PBEsol on HSE06 geometries gives the N<sub>O</sub>–N<sub>O</sub> pair in tetragonal rutile tin(IV) oxide (charge +1, spin 1/2, about C1 symmetry, nucleus: Sn with 5 O at 2.03 to 2.08 Å and 1 N at 2.13 Å, 2.13 Å from the atom with the most spin) (remark: this charge is never the stable one; the isotropic part lacks core polarization) a ¹¹⁹Sn isotropic hyperfine parameter of 329 MHz and an A<sub>dip</sub>(¹¹⁹Sn) (A∥ = A<sub>iso</sub> + 2A_dip) of 6.60 MHz.